{"formula": "ferroelectric lithium metatantalate", "case": "(0001) in-plane biaxial strain of +1.5%", "lab value": "unstrained LiTaO3 (R3c): band gap = 4.8 eV", "xc": "HSE06", "theoretical band-gap energy [eV]": 5.27}
{"formula": "LaPd3Si", "sg": "P4mm", "xc": "r2SCAN", "ρab (phonon-limited, 300 K) [μΩ cm]": 43.12, "300 K lattice-scattering resistivity along c [μΩ cm]": 27.88, "electron-phonon coupling strength λ": 0.595, "electron mean free path (EMFP) at room temperature [nm]": 5.250}